When the reaction O-H* + AlCl3 → O-AlCl2* + HCl on SiOCH model surface of methylated a-SiO2 (2.8 Si-CH3/nm², 1.4 OH/nm²) (1.45 nm² supercell) is calculated with r2SCAN+rVV10 (remark: not checked against measurements; one patch of a glass that a learned potential made; the slab may have a lower form), the reaction energy (from the separated reactants to the adsorbed products) is -0.80 eV, the reaction energy (from the separated reactants to the separated products) is -0.26 eV and the desorption energy of the gaseous product is 0.54 eV.

When the removal of one surface atom as Cu(g) on initially bare Cu(111), after adsorbing 18.2 Br per nm² (0.66 nm² cell) is calculated with RPBE//r2SCAN+rVV10 (remark: not checked against measurements; a rebuilt layer, which a real surface needn't reach; an upper bound), the removal energy (at the easiest site found, with any ligands taken from the surface) is 3.06 eV.

We ran PBE0-D3(BJ)//ωB97X-D3(BJ) on the gas-phase dissociation Rh(C5Me5)(cod) → Rh(cod) + C5Me5 (cod: 1,5-cyclooctadiene) (remark: not checked against measurements) and found that its bond dissociation energy at 0 K is 3.83 eV.

We ran rev-vdW-DF2 on the band of the antisymmetric Mo-F stretch of F bonded to Mo (2 modes per cell) at the reacting site after the step N-MoF5* + N2H4 → N-MoF4(NHNH2)* + HF (earlier: MoF6 binds at N-H and loses F as HF; one surface proton had also moved) on β-Si3N4(0001) surface terminated with 6.0 NH2 and 6.0 NH per nm² (cell area 1.5 nm²) (remark: the product may have lower forms) and found that its mean length of the stretching bonds is 1.972 Å.

We ran a collision-limit estimate on ωB97M-V//PBE0-D3(BJ) on the gas-phase reaction S(OH)2 → S(OH) + OH (remark: not checked against measurements) and found that its log10 of an upper bound on the high-pressure rate constant in s⁻¹ (200 °C) is -16.4, its log10 of an upper bound on the high-pressure rate constant in s⁻¹ (300 °C) is -10.4 and its log10 of an upper bound on the high-pressure rate constant in s⁻¹ (400 °C) is -6.2.

We ran rev-vdW-DF2 on SiCl2* dissociation to SiCl* + Cl* at the (0001) surface of ruthenium (remark: not checked against measurements) and found that its reaction energy (each species adsorbed separately) is -0.84 eV.

We ran PBEsol on Si in Fd-3m (in shear on (111) along [1-10], other stresses relaxed) and found that its true shear stress (at 21% shear strain) is 7.40 GPa, its true shear stress (at 24.5% shear strain) is 7.64 GPa and its true shear stress (at 28% shear strain) is 7.46 GPa.

We ran r2SCAN+rVV10 on a C atom (in C3H9HfNO; bonded to 3 H and C) of the adsorbed product of the step (O)2Hf(NEtMe)2* + H2O → (O)2Hf(NEtMe)(OH)* + HNEtMe (earlier: Hf(NEtMe)4 binds at O-H and loses NEtMe as HNEtMe, then the grafted group loses NEtMe as HNEtMe to another O-H) on hydroxylated (-111) surface of monoclinic HfO2 with 2.3 terminal and 2.3 bridging OH groups per nm² (surface concentration Γ = 0.76 nm⁻²) (remark: the product may have lower forms) and found that its shortest bond length C-H is 1.09 Å, its longest bond length C-H is 1.10 Å, its bond length C-C is 1.52 Å and its height above the adsorbate-free surface's top heavy atom is 2.1 Å.

We ran HSE06 on r2SCAN geometries on an O atom (bonded to 2 In and 2 Zn at 2.05 to 2.16 Å) in amorphous multicomponent oxide with In, Ga and Zn cations in a mole ratio of 3:1:2 (pristine, quenched model 7) (remark: such values missed their lab check; a learned potential made the glass) and found that its quadrupole coupling C_Q of ¹⁷O is -3.21 MHz.

We ran r²SCAN on S at the Σ9 (221)[1-10] symmetric tilt grain boundary in bcc Mo (substituting on the most open Mo site, one solute atom per 0.89 nm²) (remark: this method missed its lab check; the solute relaxes over 1 Å off that site) and found that its segregation energy from a substitutional site in bulk Mo (negative if bound) is -1.44 eV.

When MeCN adsorbed on hydroxylated α-Al2O3(0001), with 15.3 bridging OH per nm² (coverage 0.73 × 10¹⁴ cm⁻², molecular state) is calculated with rev-vdW-DF2//r2SCAN+rVV10 (remark: not checked against measurements), the adsorption energy (negative if bound) is -0.46 eV.

We ran rev-vdW-DF2 on the coincidence interface of Ru(0001) with two sheets of graphene (graphene strained by -1% and -1% to fit a 13:16 surface-cell match at 13.9° rotation) (remark: not checked against measurements; an idealized interface; a lower structure may exist; its electronic or magnetic state is unsure) and found that its work of cleaving inside the Ru, leaving its interfacial layer attached is 6.38 J/m².

We ran HSE06-D3(BJ)//r2SCAN+rVV10 on the reaction BuPO3H2 → O2P(OH)Bu* + H* (by O-H scission; BuPO3H2 = butylphosphonic acid) on amorphous TiO2 with 4.1 OH/nm² (1.46 nm² supercell) (remark: not checked against measurements; one patch of a glass that a learned potential made) and found that its reaction energy (from the separated reactants to the adsorbed products) is -2.43 eV.

When the reaction SiH3CH3* → SiH2CH3* + H* on Si-terminated PtSi(011) (axes b < a < c) is calculated with harmonic transition-state theory on optB88-vdW//rev-vdW-DF2 (remark: the same calculation in rev-vdW-DF2 missed its lab check on barriers), the log10 of the forward rate constant in s⁻¹ (200 °C) is 7.5, the log10 of the forward rate constant in s⁻¹ (300 °C) is 8.2, the log10 of the forward rate constant in s⁻¹ (400 °C) is 8.8, the log10 of the backward rate constant in s⁻¹ (300 °C, per site at unit coverages) is -1.9 and the log10 of the reaction probability per collision from the gas (300 °C) is -3.4.

When Si_{N} in hexagonal GaN (defect charge -1, conc. 1E20 cm-3, w/o free-carrier scattering, directional avg.) is calculated with PBEsol (partly with r2SCAN force constants) + T-matrix and Boltzmann transport (remark: the same calculation in r2SCAN missed its lab check on dopants that give free carriers; the defect's scattering is probably a little low; the change in the bonds probably reaches beyond the atoms calculated), the lattice thermal conductivity at 300 K (free paths limited by boundaries to 20 nm) is 15.3 W/(m K), the lattice thermal conductivity at 300 K (free paths limited by boundaries to 100 nm) is 33.2 W/(m K) and the lattice thermal conductivity at 300 K (free paths limited by boundaries to 1000 nm) is 64.9 W/(m K).

When Cd substituting for Au at an intrinsic stacking fault (ISF) on (111) in cubic Au in Fm-3m is calculated with r2SCAN (VASP), the relaxation volume (far from the fault) is 2.0 Å³.